Formula, System, Theory, Remark, Result
SiH3SiHSiH3 on Si-terminated tetragonal WSi2(112) at an initial Si adatom coverage of 14.5 × 10¹⁴ cm⁻², supercell area of 1.24 nm², RPBE//rev-vdW-DF2, the same calculation in rev-vdW-DF2 missed its lab check on clean surfaces; an adsorbed state may be short-lived; the search may have missed a lower arrangement of the layer, formation energy (against SiH4(g) and H2(g)) -0.22 eV; change in adsorption energy from the clean surface (positive if weaker) 0.09 eV
a Se vacancy near the interface of amorphous Al2O3 on monolayer WSe2, "1.5 Å into the monolayer WSe2 from interface 2, at a site bonded to 3 W, Fermi level at the VBM of monolayer WSe2, against trigonal Se", HSE06+D3(BJ), one site in one model; not converged with the cell's size; not checked against measurements, formation energy (charge -2) 6.54 eV
vacant oxygen site near the boundary between the Al2O3 overlayer and arsenic-terminated In0.5Ga0.5As(001), "5.2 Å into the amorphous Al2O3 from interface 2, the lower As-terminated (001) face of In0.5Ga0.5As against Al2O3, at a site bonded to 3 Al, Fermi level at the VBM of In0.5Ga0.5As, against O2 molecules", hybrid DFT (HSE06), one site in one model; not checked against measurements, formation energy (charge 0) 6.09 eV
Al substituting for Si near the SiO2/Al0.25Ga0.75N interfaces on both polar faces, "1.9 Å into the amorphous SiO2 from interface 2, the N face, (000-1), of Al0.25Ga0.75N against SiO2, at a site bonded to 1 N + 3 O, Fermi level at the VBM of Al0.25Ga0.75N, against fcc Al and Si", DFT (r2SCAN), one site in one model; includes a wider rearrangement of the stack; not checked against measurements, formation energy (charge +1) 0.88 eV
Ge vacancy near the interface of HfO2/SiO2 on Si0.5Ge0.5(001) strained in-plane to Si, "1.7 Å into the Si0.5Ge0.5 from interface 1, the upper (001) face of Si0.5Ge0.5 against SiO2, at a site bonded to 4 Si, Fermi level at the VBM of Si0.5Ge0.5, against Ge", hybrid DFT (HSE06), one site in one model; includes a wider rearrangement of the stack; not checked against measurements, formation energy (charge 0) 3.09 eV; formation energy (charge -1) 3.33 eV
Ge on Si's site near the interface of HfO2/SiO2 on Si(001), "0.2 Å into the amorphous HfO2 from interface 2, the first interface of SiO2 with HfO2, at a site bonded to 4 O, Fermi level at the VBM of Si, against Ge and Si", HISS, one site in one model; not checked against measurements, formation energy (charge 0) 4.00 eV
an O vacancy near the interface of monoclinic ZrO2(001) on amorphous SiO2, "6.2 Å into the amorphous SiO2 from interface 2, at a site bonded to 2 Si, Fermi level at the VBM of monoclinic ZrO2, against O2 molecules", hybrid DFT (HSE06), one site in one model; includes a wider rearrangement of the stack; not checked against measurements, formation energy (charge +1) 3.33 eV
interstitial H near the Al2O3/Ge(001) interface, "0.9 Å into the amorphous Al2O3 from interface 1, the upper (001) face of Ge against Al2O3, bonded to 1 O at charge +1, bonded to 1 O at charge -1, Fermi level at the VBM of Ge, against H2 molecules", HISS, one site in one model; not checked against measurements, formation energy (charge +1) -0.91 eV
interstitial H near the interface of amorphous Al2O3 on monolayer MoS2, "0.1 Å into the monolayer MoS2 from interface 2, bonded to 1 O at charge +1, bonded to 1 Al at charge -1, Fermi level at the VBM of monolayer MoS2, against H2 molecules", HSE06+D3(BJ), one site in one model; not checked against measurements, formation energy (charge -1) 3.46 eV
Al(N(CH3)2)(dmap) adsorbed on Al-terminated Ni2Al3(10-11), dmap: 1-dimethylamino-2-propoxide, RPBE//rev-vdW-DF2, the same calculation in rev-vdW-DF2 missed its lab check, "formation energy (against Al(s), CH4(g), H2O(g), NH3(g) and H2(g)) 5.88 eV"
one H atom captured in an O vacancy in a-AlSnZnO_x (Al:Sn:Zn = 1:2:4), "mean over sites, EF = E_CBM, vs. ½O2 and ½H2", DD-PBE0, a learned potential made the glass; not checked against measurements, formation energy (charge +1) 3.43 eV
adsorbed SiHN(C(CH3)(NCH3))(CH3) on Ni/Si-terminated (010) NiSi (b < a < c), -, RPBE//rev-vdW-DF2, the same calculation in rev-vdW-DF2 missed its lab check, "formation energy (against CH4(g), NH3(g), SiH4(g) and H2(g)) 4.64 eV"
O vacancy near an interface of the Hf0.5Zr0.5O2/SiO2/Si(001) stack, "3.6 Å into the amorphous Hf0.5Zr0.5O2 from interface 2, the first interface of SiO2 with Hf0.5Zr0.5O2, at a site bonded to 1 Hf + 3 Zr, Fermi level at the VBM of Si, against O2 molecules", DFT (r2SCAN), one site in one model; the defect moves or rebonds away from this site; not converged with the cell's size; a lower structure may be missing; not checked against measurements, formation energy (charge +2) 3.72 eV
oxygen vacancy near the a-HfO2/a-Al2O3 interface, "with the Fermi level at the a-HfO2 VBM and O2 molecules as reference state, 0.1 Å into a-Al2O3 from interface 1, bonds to 1 aluminum and 2 hafnium", DFT (r2SCAN), one site in one model; a nearby site is lower; a lower state of another sort isn't counted; not checked against measurements, formation energy (charge +1) 3.80 eV
CH3CCHC(CH2)O on Al-terminated NiAl(100), -, r²SCAN+rVV10//rev-vdW-DF2, the same calculation in rev-vdW-DF2 missed its lab check, "formation energy (against CH4(g), H2O(g) and H2(g)) 3.43 eV"
ZrCp2 adsorbed on Al-terminated D023-ZrAl3(110), -, r²SCAN+rVV10//rev-vdW-DF2, the same calculation in rev-vdW-DF2 missed its lab check, "formation energy (against Zr(s), CH4(g) and H2(g)) 9.96 eV"
SiH3* on Mo3Si(110) (Si-terminated) with 5.9 O per nm² pre-adsorbed, supercell area of 1.35 nm², rev-vdW-DF2, this method missed its lab check on clean surfaces, formation energy (against SiH4(g) and H2(g)) -1.09 eV; change in adsorption energy from the clean surface (positive if weaker) 0.09 eV
SiH3SiHSiH3 adsorbed on Ru/Si-terminated CsCl-type RuSi(110) precovered with 3.1 PF3 per nm², supercell area of 0.97 nm², optB88-vdW//rev-vdW-DF2, the same calculation in rev-vdW-DF2 missed its lab check on clean surfaces; an adsorbate has partly split; an adsorbed state may be short-lived, formation energy (against SiH4(g) and H2(g)) -1.81 eV
CCHCHCHC/Ir(100), -, r²SCAN+rVV10//rev-vdW-DF2, the same calculation in rev-vdW-DF2 missed its lab check, formation energy (against CH4(g) and H2(g)) 4.67 eV
interstitial H near the GeO2/Ge(111) interface, "2.9 Å inside the Ge at interface 1, bonds to 1 Ge in the +1 charge state and to 1 Ge in the -1 charge state, Fermi level at Ge VBM, against molecular H2", HISS, one site in one model; its depth differs with its charge; not checked against measurements, formation energy (charge +1) 0.81 eV
substitutional C on the Si site near the Si(001) surface covered with Si4O5N2, "1.5 Å into the amorphous Si4O5N2 from interface 2, at a site bonded to 1 N + 3 O, Fermi level at the VBM of Si, against graphite and Si", DFT (r2SCAN), one site in one model; not checked against measurements, formation energy (charge 0) 6.66 eV
H interstitial near the o-HfO2(100)/a-SiO2 interface, "1.9 Å into the amorphous SiO2 from interface 1, bonded to 1 O at charge +1, bonded to 1 Si at charge -1, Fermi level at the VBM of orthorhombic HfO2, against H2 molecules", hybrid DFT (HSE06), one site in one model; not checked against measurements, formation energy (charge +1) -3.97 eV
V_Si defect near SiO2-covered Si(001) (model 3), "in Si, d = 0.5 Å from interface 1, site CN = 4 (Si), EF − EV(Si) = 0, referenced to Si", hybrid DFT (HSE06), one site in one model; includes a wider rearrangement of the stack; its rebonding leaves an atom further out short of a bond; not checked against measurements, formation energy (charge -2) 4.30 eV
SiHI2 adsorbed on Co/Si-terminated CoSi(100) precovered with 3.4 CH2CHCH2 per nm², 1.17 nm² cell, rev-vdW-DF2, "this method missed its lab check on clean surfaces; the layer rearranges into a higher form than its reference, and a lower one may exist", "formation energy (against HI(g), SiH4(g) and H2(g)) -2.77 eV; change in adsorption energy from the clean surface (positive if weaker) 1.08 eV"
interstitial H near Si3N4-covered polar faces of GaN, "2.7 Å on the Si3N4 side of interface 1 (Ga-face GaN(0001)/a-Si3N4), bonded to 1 N at charge +2 and 1 Si at charge -1, EF = VBM(GaN), reservoir: H2 molecules", hybrid DFT (HSE06), "one site in one model; the H stays a proton, with its electrons on the stack's own atoms; not checked against measurements", formation energy (charge 0) 0.73 eV
O vacancy near the SiO2 interface on the polar faces of 4H-SiC (model 3), "1.1 Å into the amorphous SiO2 from interface 1, the Si face, (0001), of 4H-SiC against SiO2, at a site bonded to 2 Si, Fermi level at the VBM of 4H-SiC, against O2 molecules", hybrid DFT (HSE06), one site in one model; not checked against measurements, formation energy (charge +2) 4.73 eV; formation energy (charge +1) 5.52 eV; formation energy (charge 0) 6.04 eV; formation energy (charge -1) 9.59 eV
Rh(CH2CHCHCH2)Cp adsorbed on Rh(111) precovered with 1.9 (Cp) per nm², supercell area of 1.57 nm², RPBE//rev-vdW-DF2, the same calculation in rev-vdW-DF2 missed its lab check on clean surfaces, formation energy (against Rh(CH2CHCHCH2)Cp(g)) 1.40 eV; change in adsorption energy from the clean surface (positive if weaker) 1.97 eV
CH3CHOH adsorbed on the (0001) surface of Ru precovered with 1.9 chd per nm², "1.59 nm² cell, chd: 1,3-cyclohexadiene", optB88-vdW//rev-vdW-DF2, the same calculation in rev-vdW-DF2 missed its lab check on clean surfaces, "formation energy (against CH4(g), H2O(g) and H2(g)) 1.25 eV"
As-vacancy defect near the interface of pseudomorphically strained Al0.25Ga0.75As on GaAs(001), "5.0 Å into the Al0.25Ga0.75As from interface 1, at a site bonded to 1 Al + 3 Ga, Fermi level at the VBM of GaAs, against grey As", HISS, one site in one model; includes a wider rearrangement of the stack; not converged with the cell's size; not checked against measurements, formation energy (charge -2) 6.74 eV
H interstitial in the interfacial region of HfO2 on In-terminated (001) InP, "1.3 Å into the InP from interface 2, the lower cation-terminated (001) face of InP against HfO2, bonded to 1 O at charge +1, bonded to 1 Hf + 1 In at charge -1, Fermi level at the VBM of InP, against H2 molecules", DFT (r2SCAN), one site in one model; not checked against measurements, formation energy (charge 0) 1.59 eV
a Ga vacancy near the interface of SiO2 on the polar faces of GaN, "5.9 Å into the GaN from interface 1, the Ga face, (0001), of GaN against SiO2, at a site bonded to 4 N, Fermi level at the VBM of GaN, against α-Ga", DFT (r2SCAN), one site in one model; the defect moves or rebonds away from this site; not checked against measurements, formation energy (charge +2) 7.34 eV
NiCl* on NiSi2(111) (Si-terminated) with 8.7 Cl per nm² pre-adsorbed, supercell area of 1.15 nm², r²SCAN+rVV10//rev-vdW-DF2, "the same calculation in rev-vdW-DF2 missed its lab check on clean surfaces; the surface itself rearranges; the layer rearranges into a higher form than its reference, and a lower one may exist", "formation energy (against Ni(s), HCl(g) and H2(g)) 0.28 eV; change in adsorption energy from the clean surface (positive if weaker) 1.69 eV"